Simulation summary

Within r2SCAN, Ba₂ScNbS₆ in R-3m is found to have a formation energy from the elements of -1.92 eV/atom.

Within r2SCAN, Gd₃LuV₄O₁₆ in C222 is found to have a formation energy from the elements of -3.25 eV/atom.